DFT results

DD-PBE0 on HSE06 geometries predicts that the C–F complex (C_O–F_O) in ferroelectric orthorhombic HfO2 (+2 charge state, spin-1/2, at O sites with 3 and 3 Hf neighbors at average distances of 2.10 and 2.10 Å respectively, near-C1 symmetry) (remark: the electron may be partly the host's own) has a total spin population on the C atoms of 0.62 electrons, a total spin population on the F atoms of 0.02 electrons, a total spin population on the Hf atoms of 0.13 electrons and a total spin population on the O atoms of 0.23 electrons.

HSE06 gives substitutional Os (Os_C) in C (space group Fd-3m) (defect charge -1, electron spin 1/2, point symmetry close to C_3v) a total spin population on the C atoms of 0.71 electrons and a total spin population on the Os atoms of 0.29 electrons.

PBEsol on HSE06 geometries gives the Ga–Si complex (Ga_Si–Si_C) in 4H-CSi (4H host, Si-sublattice h site and C-sublattice k site, 0 charge state, spin-1/2, near-Cs symmetry) (remark: a mean over unlike nuclei or directions) a total spin population on the C atoms of 0.42 electrons, a total spin population on the Ga atoms of 0.14 electrons and a total spin population on the Si atoms of 0.44 electrons.

PBEsol on HSE06 geometries gives the C–Si complex (C_O–Si_Zr) in baddeleyite (O2Zr) (q = -1, S = 1/2, 4-fold coordinated O site with a mean Zr–O distance of 2.21 Å, approximate C1 symmetry) (remark: this charge is never the stable one) a total spin population on the C atoms of 0.66 electrons, a total spin population on the O atoms of 0.22 electrons, a total spin population on the Si atoms of 0.01 electrons and a total spin population on the Zr atoms of 0.11 electrons.

r2SCAN on HSE06 geometries predicts that the C–Sn complex (C_O–Sn_Ga) in β-Ga2O3 (charge state 0, S = 1/2, at the Ga site coordinated by 6 O (average distance 2.00 Å) and the O site coordinated by 3 Ga (average distance 1.87 Å), approximately Cs symmetry) (remark: this charge is never the stable one) has a total spin population on the C atoms of 0.82 electrons, a total spin population on the Ga atoms of 0.01 electrons, a total spin population on the O atoms of 0.16 electrons and a total spin population on the Sn atoms of 0.01 electrons.

DD-PBE0 on HSE06 geometries gives the C–S complex (C_Si–S_O) in α-quartz O2Si (+1 charge state, S = 1/2, symmetry close to C1) a total spin population on the C atoms of 0.00 electrons, a total spin population on the O atoms of 0.10 electrons, a total spin population on the S atoms of 0.89 electrons and a total spin population on the Si atoms of 0.01 electrons.